First-principles data

Task: estimate the r²SCAN result for Pt₂NiP₆ (Pbca, no. 61) (anion: P).
Answer: ΔE_rxn for hydrolytic decomposition yielding PH₃ -0.19 eV per H₂O